- missing oxygen atom near the interface of o-Hf₀.₅Zr₀.₅O₂(100) on a-SiO₂, 5.0 Å into the amorphous SiO2 from interface 1, total charge 0, reaction: Si-Si + a free H atom → Si• + H-Si, or a bridge of H: r2SCAN + harmonic transition-state theory (remark: one path at one site in one model; may include a change elsewhere in the stack; only H's modes are counted; no tunnelling; not checked against measurements) hydrogen/deuterium rate ratio of the back reaction at 125 °C 4.4, hydrogen/deuterium rate ratio of the back reaction at 400 °C 2.3
- paratellurite (tellurium(IV) oxide), Cr replacing Te, each chemical potential set to the energy per atom of the pure element: r2SCAN with HSE06 band edges (remark: not checked against measurements) defect formation energy at mid-gap -1.97 eV, defect charge state q (EF at midgap) -1 e
- gas-phase reaction HfCl3(StBu) → HfCl3(SH) + Me2C=CH2: transition-state theory on r2SCAN-D4//PBE0-D3(BJ) (remark: not checked against measurements) log10 of the high-pressure-limit rate constant in s⁻¹ at 200 °C -1.9, log10 of the high-pressure-limit rate constant in s⁻¹ at 300 °C 0.9, log10 of the high-pressure-limit rate constant in s⁻¹ at 400 °C 2.9
- beta-carborundum, W replacing Si, lowest-energy configuration for each charge state: hybrid DFT (HSE06) (remark: not checked against measurements) lowest of the three principal elastic dipole components, charge +1, Fermi level pinned to the VBM (positive = lattice dilation) 8.2 eV, median eigenvalue of Pij for q = +1 and EF = Ev (positive = lattice expansion) 8.2 eV, largest eigenvalue of the defect force-dipole tensor at charge +1, with the Fermi level at the valence band edge (positive when the defect expands the lattice) 11.8 eV
- ordered Ga₀.₁₂₅Al₀.₈₇₅N (Cm), Fe replacing Al, ordered alloy, Wyckoff position 2a, coordinated by 4 N at an average distance of 1.90 Å: r2SCAN with HSE06 band edges (remark: this method missed its lab check) lower end of the stable charge-state range -1 e
- electron-impact ion-pair formation from gas-phase SiCl₂(NH₂)₂ giving SiCl(NH₂)₂⁺ and Cl⁻: ωB97M-V//ωB97X-D3(BJ) (remark: not checked against measurements) Eth (thermochemical, 0 K) 7.50 eV
- OH/H-terminated Si(100)-(2×1), one OH and one H per dimer, with the OH groups all on one side of the row, etch step (*Si)2(*SiH)Si(OH) + HF(g) + H2O(g) → (*Si)2(*SiH)SiF + H2O(g) + H2O(g) (HF replacing OH, with H2O as the proton's relay), 1.18 nm² supercell: HSE06-D3(BJ)//r2SCAN+rVV10 (remark: r2SCAN+rVV10 missed its lab check on barriers; a higher saddle may lie on the way) activation energy from the adsorbed state 0.84 eV, TS energy relative to separated reactants -0.57 eV, ETS − E_products(ads) 0.46 eV, largest cumulative energy rise from any state to a later one on the reaction and desorption pathway 1.11 eV
- 4H-SiC substrate with its polar faces covered by nitrided SiO₂, Si atom (bonded to 2 O at 1.58 Å and 1 N at 1.67 Å; 1.8 Å from the defect's centre; 2.4 Å into the amorphous SiO2 from the interface at the Si face (0001) of 4H-SiC) at an O vacancy (charge +2; 3.0 Å into the amorphous SiO2 from the interface at the Si face (0001) of 4H-SiC) in a stack: hybrid DFT (HSE06) (remark: one small model of the interface) IAO atomic charge of silicon in the electronic ground state 1.75 e